Simulation summary

- MnFe2Pt3Ni6 (Pmm2), +3.6% biaxial strain in the (100) plane, other dimensions held: AM05 electronic density of states near the Fermi level (within about 0.4 eV) 0.877 states/eV per atom, spin polarization P close to the Fermi level -39.25 %, maximum site-projected spin moment 3.538 Bohr magnetons
- Mn3LaSi2 (P6/mmm), spins alternating (0001) planes: LDA electronic density of states near the Fermi level (within about 0.4 eV) 0.991 states/eV per atom, maximum site-projected spin moment 1.969 Bohr magnetons, ΔE vs. FM start 58.26 meV per Mn atom
- Fe3LaSi2 (P6/mmm), spins ferromagnetic: PBE electronic density of states near the Fermi level (within about 0.4 eV) 1.019 states/eV per atom, spin polarization P close to the Fermi level -55.96 %, maximum site-projected spin moment 1.356 Bohr magnetons
- Fe3Co5B4 (Amm2), +3% uniaxial strain along [010], other dimensions held: PBE electronic density of states near the Fermi level (within about 0.4 eV) 0.889 states/eV per atom, spin polarization P close to the Fermi level -41.69 %, maximum site-projected spin moment 2.236 Bohr magnetons, longitudinal stress in uniaxial tension (+) or compression (−) 9.409 GPa
- WZr2SiO8 (R3m): r2SCAN (remark: doubtful: a missing or small moment may come from starting with too little spin, or none) electronic density of states near the Fermi level (within about 0.4 eV) 0.342 states/eV per atom
- TiWSn4 (Fdd2), +3% biaxial strain in the (001) plane: PBEsol electronic density of states near the Fermi level (within about 0.4 eV) 0.602 states/eV per atom, E_strained − E_unstrained 22.88 meV/atom, half-trace of the in-plane stress tensor (compression negative) 5.657 GPa
- Cu2P2Se7 (C2/m): LDA electronic density of states near the Fermi level (within about 0.4 eV) 0.657 states/eV per atom
- Mo6WC7 (P-6m2), at 2 GPa: revTPSS electronic density of states near the Fermi level (within about 0.4 eV) 0.209 states/eV per atom
- Ti3ZrSi4 (P2_1/m), +2.25% uniaxial strain along [010]: TPSS (remark: doubtful: the average over energy may be far from the value at the Fermi level itself, and can even change the other way) electronic density of states near the Fermi level (within about 0.4 eV) 0.386 states/eV per atom
- HfTa (Cmmm): PBEsol electronic density of states near the Fermi level (within about 0.4 eV) 1.576 states/eV per atom
- Cu3Ba2ScO7 (Pmmm): r2SCAN (remark: doubtful) electronic density of states near the Fermi level (within about 0.4 eV) 0.219 states/eV per atom
- rhombohedral B13C2, +1.5% biaxial strain in the (10-10) plane, other dimensions held: r2SCAN electronic density of states near the Fermi level (within about 0.4 eV) 0.202 states/eV per atom, E_strained − E_unstrained 5.695 meV/atom, half-trace of the in-plane stress tensor (compression negative) 8.252 GPa
- TaAlSe4 (P-6m2): PBE+D3(BJ) (remark: doubtful) electronic density of states near the Fermi level (within about 0.4 eV) 0.687 states/eV per atom
- Fe7Co5Ni2 (P2/m): PBEsol electronic density of states near the Fermi level (within about 0.4 eV) 0.976 states/eV per atom, spin polarization P close to the Fermi level -68.18 %, maximum site-projected spin moment 2.698 Bohr magnetons
- Ti2IrNiSi2 (P21/m), +1.5% uniaxial strain along [001]: PBE (remark: doubtful: the average over energy may be far from the value at the Fermi level itself, and can even change the other way) electronic density of states near the Fermi level (within about 0.4 eV) 0.672 states/eV per atom
- NiCo5Ge3Si3 (Imm2): r2SCAN electronic density of states near the Fermi level (within about 0.4 eV) 0.429 states/eV per atom, spin polarization P close to the Fermi level -33.79 %, maximum site-projected spin moment 0.983 Bohr magnetons
- RuNbN2 (P-6), at 3 GPa: PBEsol electronic density of states near the Fermi level (within about 0.4 eV) 0.622 states/eV per atom
- Ti6CN5 (P-3m1), on the lattice of Hf6CN5: WC electronic density of states near the Fermi level (within about 0.4 eV) 0.504 states/eV per atom
- Al4Cu3Ni5 (P3m1), at 10 GPa: r2SCAN electronic density of states near the Fermi level (within about 0.4 eV) 0.447 states/eV per atom
- W5GeSi2 (Ima2): PBEsol (remark: doubtful: the average over energy may be far from the value at the Fermi level itself, and can even change the other way) electronic density of states near the Fermi level (within about 0.4 eV) 0.570 states/eV per atom
- Zr3CN2 (P-3m1): r2SCAN electronic density of states near the Fermi level (within about 0.4 eV) 0.284 states/eV per atom, relative energy taking the C2/m atomic ordering with 44% unlike-species pairs as zero 9.227 meV/atom
- Co7Ge2Si2 (P3m1), -1% biaxial strain in the (10-10) plane: LDA electronic density of states near the Fermi level (within about 0.4 eV) 1.059 states/eV per atom, spin polarization P close to the Fermi level -13.17 %, maximum site-projected spin moment 0.550 Bohr magnetons, E_strained − E_unstrained 2.298 meV/atom, half-trace of the in-plane stress tensor (compression negative) -3.083 GPa
- Al10FeTa (P312): LDA electronic density of states near the Fermi level (within about 0.4 eV) 0.280 states/eV per atom
- Ti4GeSi7 (C2), +2% uniaxial strain along [001]: LDA (remark: doubtful: the average over energy may be far from the value at the Fermi level itself, and can even change the other way) electronic density of states near the Fermi level (within about 0.4 eV) 0.365 states/eV per atom
- Mo3AlC2 (P63/mmc), -1.2% biaxial strain in the (0001) plane: r2SCAN+rVV10 electronic density of states near the Fermi level (within about 0.4 eV) 0.725 states/eV per atom
- Ti2CN (Cmmm), +1.2% shear strain between [001] and [100]: r2SCAN electronic density of states near the Fermi level (within about 0.4 eV) 0.307 states/eV per atom, E_strained − E_unstrained 0.898 meV/atom, shear stress component 2.466 GPa
- W2Nb2Se7Te (Cm): GFN1-xTB (tight binding) electronic density of states near the Fermi level (within about 0.4 eV) 0.551 states/eV per atom
- VZrHf2O8 (C2/m): PBEsol (remark: doubtful) electronic density of states near the Fermi level (within about 0.4 eV) 0.211 states/eV per atom, spin polarization P close to the Fermi level 99.90 %
- C3Hf3N8 (Imm2): PBE electronic density of states near the Fermi level (within about 0.4 eV) 0.123 states/eV per atom
- ZnNi2La (P6_3/mmc), +3% biaxial strain in the (10-10) plane: PBE electronic density of states near the Fermi level (within about 0.4 eV) 0.700 states/eV per atom, E_strained − E_unstrained 12.74 meV/atom, half-trace of the in-plane stress tensor (compression negative) 4.019 GPa
- TaSn4S9Se (P3m1): PBE electronic density of states near the Fermi level (within about 0.4 eV) 0.154 states/eV per atom
- ZrMo5N6 (C2/m), -0.8% biaxial strain in the (001) plane: r2SCAN electronic density of states near the Fermi level (within about 0.4 eV) 0.376 states/eV per atom, E_strained − E_unstrained 2.750 meV/atom, half-trace of the in-plane stress tensor (compression negative) -5.126 GPa